Q: What does r2SCAN+SOC give for LaZr2N3 (No. 139)?
A: The ΔEf is -1.6 eV per atom.

Task: estimate the PET-OMat-S (machine-learned potential) result for La2NiGaC (No. 123).
Answer: ΔEf -0.3 eV per atom

Task: estimate the AM05 result for In3Ga2As2Sb3 (No. 160) (remark: doubtful: it includes the strain energy of another functional's geometry).
Answer: ΔEf -0.1 eV per atom

Q: What does HSE06 give for Ba3Y (No. 123) (remark: doubtful: it includes the strain energy of another functional's geometry)?
A: The ΔEf is 0.2 eV per atom.

Q: What does r²SCAN give for TiAuAl (No. 107)?
A: The ΔEf is -0.5 eV per atom.

Task: estimate the PET-OMAD-S (machine-learned potential) result for ordered W0.5Mo0.5Pt (No. 25).
Answer: ΔEf -0.3 eV per atom

Q: What does SCAN give for InGaAlBSb4 (I-4)?
A: The ΔEf is 0.0 eV per atom.

Q: What does LDA give for Cs4Ag2TaNbSe8 (No. 22) (remark: doubtful: it includes the strain energy of another functional's geometry)?
A: The ΔEf is -0.9 eV per atom.

Q: What does LDA give for HfZr2Cu (No. 123)?
A: The ΔEf is -0.1 eV per atom.

Q: What does r2SCAN+rVV10 give for NbWTiC3 (No. 156)?
A: The ΔEf is 0.0 eV per atom.

Q: What does rSCAN give for Lu4InGaN6 (P2/m) (remark: doubtful: it includes the strain energy of another functional's geometry)?
A: The ΔEf is -1.4 eV per atom.

Task: estimate the MACE-MPA-0 (machine-learned potential) result for lithium cyanide (No. 59) (remark: doubtful: it relaxed to a cell whose proportions differ from the given one's by over 8%).
Answer: ΔEf -0.3 eV per atom
In experiments on LiCN (Pnma), the formation enthalpy is -121 kJ/mol, or -0.418 eV/atom.

Q: What does r²SCAN give for Pb2Ge2S3Se (No. 166)?
A: The ΔEf is -0.4 eV per atom.

Q: What does PET-OMat-S (machine-learned potential) give for TaCu (No. 62)?
A: The ΔEf is 0.2 eV per atom.

Task: estimate the TM result for MgAl2B6 (No. 191).
Answer: ΔEf -0.2 eV per atom

Task: estimate the vdW-DF3-opt2 result for CaY2SnN (No. 123).
Answer: ΔEf -1.2 eV per atom

Task: estimate the r²SCAN result for CsRb2TlCl6 (R3).
Answer: ΔEf -1.7 eV per atom

Task: estimate the r²SCAN result for NaKSe (No. 129).
Answer: ΔEf -1.1 eV per atom

Q: What does r2SCAN+SOC give for WZrSi2 (No. 11)?
A: The ΔEf is -0.4 eV per atom.

Q: What does r²SCAN give for Ca2PdCuP2 (No. 187)?
A: The ΔEf is -1.1 eV per atom.

Task: estimate the WC result for AgIn2PSe2 (No. 119).
Answer: ΔEf -0.3 eV per atom

Q: What does PBEsol give for Ag2YGaSe4 (I-4)?
A: The ΔEf is -0.7 eV per atom.

Q: What does r²SCAN give for BaCaLi2Zn2 (No. 164)?
A: The ΔEf is -0.1 eV per atom.

Q: What does PBEsol give for InGa2Zn (R-3m)?
A: The ΔEf is 0.1 eV per atom.